First-principles data

TiWTaC₃ (space group P3m1, trigonal), ε_biax = -1% in the (0001) plane
functional: DFT (PBEsol)
mean atomic volume: 10 Å3/atom

ordered GaTe₀.₅Se₀.₅ (space group R3m, rhombohedral), at a pressure of 1 GPa
functional: MACE-MPA-0+D3(BJ) (machine-learned potential)
mean atomic volume: 26 Å3/atom

Zn₂HfSiO₆ (space group P2₁/c, monoclinic)
functional: DFT (r2SCAN)
mean atomic volume: 10 Å3/atom

TaRuCoAl (space group P4mm, tetragonal)
functional: DFT (PBE)
density of states within about 0.2 eV of the Fermi energy: 0.576 states/eV per atom
avg. Fermi velocity vF: 3.154 10⁵ m/s